Calculated properties

HSE06 on r2SCAN geometries gives an O atom (bonded to 2 In and 2 Ga; 3.50 Å from the defect) at an O vacancy (charge +2; the missing O was bonded to 3 In; nearest metals In at 2.3 Å, In at 2.5 Å, In at 2.7 Å, Ga at 3.2 Å and Ga at 3.6 Å) in low-density amorphous structure of InGaZnO4 at 4.75 grams per cubic centimetre (remark: such values missed their lab check; a learned potential made the glass) an oxygen-17 quadrupolar coupling C_Q of 3.25 MHz.